First-principles data

## K2H6SnO6 (space group R-3, No. 148), point defect V_{Sn}[0], 60-atom cell, μi = μi(pure element)
r2SCAN results
E_form: 8.99 eV